First-principles data

Formula; Space group; Theory; Result
Ga4BiAs3; P-43m, #215; r²SCAN+rVV10; "interband ε2 (3 eV) 12; interband ε2 (5 eV) 12"
K2NpPuN4; P2/m, #10; DFT (r2SCAN); energy of formation -1.04 eV/atom
Ba2Cu2PtO6; Cm, #8; r²SCAN+U; energy of formation -1.57 eV/atom
ordered Ba0.5Sr0.5Mg5; Pmmm, #47; DFT (r2SCAN); "elastic constant (C11) 72.3 GPa; elastic constant (C12) 13.6 GPa; elastic constant (C13) 13.9 GPa; elastic constant (C22) 52.4 GPa; elastic constant (C23) 20.2 GPa; elastic constant (C33) 51.5 GPa"